formula  space group  functional  optical dielectric constant (real part, 633 nm)  absorptive part ε2 of the complex permittivity for 633 nm light
Mo-Al compound MoAl  Fd-3m, No. 227  r2SCAN  -7.3  20